First-principles data

C_Si near the 4H-SiC(11-20)/SiO$_2$ interface, z = 2.0 Å into a-SiO$_2$ (z = 0 at interface 2), bonding neighbors: 1 C, 3 O by TASK (remark: one site in one model; one charge is only metastable; includes a wider rearrangement of the stack; not converged with the cell's size; its depth differs with its charge; the same calculation in HSE06 missed its lab check) → (0/-1) charge transition level above the VBM of 4H-SiC 3.38 eV